{"compound": "HfO2", "space_group": "#29", "system": "Si_Hf–H_i center, charge 0, spin 1/2, about C1 symmetry, nucleus: O with 1 Si at 1.64 Å and 2 Hf at 2.19 to 2.21 Å, 1.64 Å from the atom with the most spin", "method": "DD-PBE0 on HSE06 geometries", "remark": "this charge is never the stable one; the electron may be partly the host's own; the sign means little, as η is near 1", "¹⁷O C_Q [MHz]": -2.98}
{"compound": "B4 ZnO", "system": "Ag_Zn, charge -1, no free-carrier scattering, 1e20 defects/cm³, averaged over directions", "method": "r²SCAN + T-matrix and Boltzmann transport", "remark": "this method missed its lab check on dopants that give free carriers; the defect's scattering is probably a little low; rough, as an atom is too loosely held to be harmonic", "phonon thermal conductivity at 300 K with defect-induced force-constant changes but no mass difference [W/(m K)]": 27.9}
{"compound": "thermal ALD of MoSi2 films on a (10-11)-oriented, Si-terminated hexagonal MoSi2 substrate by successive exposures to Mo(C6H6)2 and SiH4", "system": "doses: 10 Pa for 2 s then 100 Pa for 10 s, with 5 s purges", "method": "a mean-field microkinetic model on optB88-vdW//rev-vdW-DF2 (worse than guessing on published processes)", "remark": "this model missed its lab check; the model has no sink for the precursor's carbon, so any that stays limits growth; no growth of MoSi2, with solid SiC favoured; that may be false, as this functional puts deposition too far uphill; the lack of growth may be false, as a ligand can't leave in the model", "net Mo atom uptake per ALD cycle at 200 °C [atoms/nm²]": 0.00, "net Si atom uptake per ALD cycle at 200 °C [atoms/nm²]": 0.00}
{"compound": "cleavage of CH3Cl* into CH3* and Cl* on Al/Cu-terminated η2-CuAl(001) (setting with b shortest and a longest)", "method": "harmonic transition-state theory on optB88-vdW//rev-vdW-DF2", "remark": "the same calculation in rev-vdW-DF2 missed its lab check on barriers", "log10(k_1/s⁻¹), forward step, T = 200 °C": 8.7, "log10(k_1/s⁻¹), forward step, T = 300 °C": 9.4, "log10(k_1/s⁻¹), forward step, T = 400 °C": 10.0, "log10 k_b (s⁻¹ per site, unit coverages) at 300 °C": -11.2, "reactive sticking coefficient at 300 °C (log10)": -1.5}
{"compound": "the reaction Ta(NH)I3* → Ta(HI)NI2* on N-terminated ε-TaN(10-11)", "method": "RPBE//rev-vdW-DF2", "remark": "this method puts whole depositions too far uphill; a pose with a barely broken bond is lower", "ΔE_rxn (species adsorbed separately) [eV]": 0.70}
{"compound": "rocksalt MgO", "system": "F_O–Ti_Mg center, charge 0, spin 3/2, about Cs symmetry, nucleus: O with 6 Mg at 2.09 to 2.14 Å, 4.58 Å from the atom with the most spin, mean of 2 alike", "method": "HSE", "isotropic ¹⁷O hyperfine constant A_iso [MHz]": -1.78, "A_dip(¹⁷O) (A∥ = A_iso + 2A_dip) [MHz]": -0.17, "¹⁷O C_Q [MHz]": 0.40, "η": 0.59, "integrated spin magnetization in the atom's Voronoi volume [electrons]": 0.002, "site-projected net spin of s character (PAW sphere) [electrons]": 0.001}
{"compound": "monoclinic ZrO2", "space_group": "#14", "system": "Ni_Zr, charge +1, spin 1/2, about C1 symmetry, nucleus: Zr with 7 O at 2.04 to 2.26 Å, 4.23 Å from the atom with the most spin", "method": "PBEsol on HSE06 geometries", "remark": "not checked against measurements; a lower, rearranged state exists", "quadrupole interaction constant eQV_zz/h for zirconium-91 [MHz]": -29.6}
{"compound": "adsorbate-free Co (0001) facet", "system": "surface Co atom (bonded to 9 Co, and to Hf of the adsorbate; 0.2 Å below the adsorbate-free surface's top heavy atom) beside intact adsorbed HfI4, coverage 1.19 per nm²", "method": "r²SCAN ΔSCF on r²SCAN+rVV10 geometries", "remark": "its lab check passed, but had no case like this; its calibration, in a metal, may not carry over; about the mean of a spin-split line", "Co 2p3/2 binding energy (referenced to the Fermi level, calibrated to one measured line) [eV]": 778.53}
{"compound": "silicon-rich hydrogenated amorphous silicon nitride (SiN:H) with 13% H (modelled as Si52N56H16)", "system": "one H2 molecule", "method": "r²SCAN+rVV10", "remark": "not checked against measurements; the glass is a bond-switching model; in some cells what the saddle joins is unconfirmed, or a lower path may be missing, or the top is approximate, as no saddle converged", "median percolation barrier for permeation through 5 glass cells, each measured from the free gas [eV]": 1.59, "median ZPE-corrected permeation barrier over 5 cells, from the free gas to the highest point of the easiest path through the amorphous network [eV]": 1.74, "migration barrier from the lowest-energy site to the highest saddle point on the most favorable path through the glass, median across 5 simulation cells [eV]": 1.57, "E_diff incl. ZPE (top of easiest path through the glass vs. lowest site, median of 5 cells) [eV]": 1.64}
{"compound": "reaction Rh(EtCp)(cod)* + O* → Rh(EtCp)* + cyclo[CH(O)CH2CH2CHCHCH2CH2CH]* on Rh(100)", "system": "cod: 1,5-cyclooctadiene", "method": "r²SCAN+rVV10//rev-vdW-DF2", "remark": "the same calculation in rev-vdW-DF2 missed its lab check; an adsorbed state has a lower form, perhaps behind a barrier; only an estimate, as no saddle converged", "transition-state energy relative to the separately adsorbed reactants [eV]": 3.48}
{"compound": "In vacancy near the interface of pseudomorphic In0.5Ga0.5As on InP(001)", "system": "0.8 Å into the InP from interface 1, at a site bonded to 2 As + 2 P", "method": "HSE", "remark": "one site in one model; the defect moves or rebonds away from this site", "net spin moment, q = +3 [μB]": 0.00, "min. P-As distance across vacancy (charge state +3) [Å]": 2.37}
{"compound": "amorphous In-Ga-Zn oxide (In:Ga:Zn = 3:1:1)", "system": "O atom (bonded to 2 In and 1 Ga; to 3 In and 1 Ga without the defect; 2.31 Å from the defect) at an O vacancy (charge +2; the missing O was bonded to 2 In and 1 Ga; nearest metals Ga at 2.1 Å, In at 2.2 Å, In at 2.3 Å, In at 3.2 Å and Zn at 3.3 Å)", "method": "LAK on r²SCAN geometries", "remark": "such values missed their lab check; a learned potential made the glass; includes a lasting rearrangement of the glass", "C_Q(¹⁷O) [MHz]": 4.44}